Simulation summary

| crystal | case | method | remark | binding energy (positive if bound) relative to interstitial H 5.1 Å into the GaN (Fermi level at the CBM of GaN) [eV] |
|---|---|---|---|---|
| Si on Ga's site with added H near the interface of Al2SiO5 on GaN(0001) | 3.5 Å into the GaN from its (0001) gallium-face interface with Al2SiO5 (interface 1) | DFT-r2SCAN | one site in one model; not checked against measurements | 0.53 |